Calculated properties

r2SCAN + transition-state theory with a kT/h prefactor gives oxygen atom at a regular site near the amorphous HfO2/amorphous InGa3Zn2O8 interface (5.8 Å into the amorphous HfO2 from interface 1, total charge +1, reaction: O-H → H on another O, sought towards the channel's middle) (remark: one path at one site in one model; not checked against measurements) a log10(k_rev/s⁻¹) with zero-point energy correction at 125 °C of 10.1 and a log10(k_rev/s⁻¹) with zero-point energy correction at 400 °C of 11.5.
HSE06 + transition-state theory with a kT/h prefactor predicts that a near-interface Si dangling bond backed by three O, SiO2 on Si0.75Ge0.25(001) strained to Si (3.6 Å into the amorphous SiO2 from interface 2, total charge 0, reaction: Si-Cl + H2O → Si-OH + HCl) (remark: one path at one site in one model; not checked against measurements) has a log10(k_rev/s⁻¹) with zero-point energy correction at 125 °C of -5.3 and a log10(k_rev/s⁻¹) with zero-point energy correction at 400 °C of 2.4.